DFT results

| Crystal | Functional | Remark | Calculated Eg (insulator) [eV] |
|---|---|---|---|
| amorphous Er0.8Ti0.2O0.97N0.42 on Ge | dielectric-dependent PBE0 | a learned potential made the glass; this method failed its lab check; 4f levels left out | 4.176 |